RPBE//r²SCAN+rVV10 run on Ru(0001) with 1 ML of H in fcc hollow sites, reaction Ru(EtCp)2 → C14H17Ru* + H* (by C-H scission; Ru(EtCp)2 = bis(ethylcyclopentadienyl)ruthenium), 1.01 nm² cell (remark: not checked against measurements) finished: reaction energy before product desorption, relative to the separated reactants = 2.44 eV
r²SCAN+rVV10//rev-vdW-DF2 run on Al(CH3)F* → AlF* + CH3* on Mo(110) (remark: this method puts whole depositions too far uphill) finished: reaction energy relative to isolated adsorbed species, without coadsorbate interactions = -0.67 eV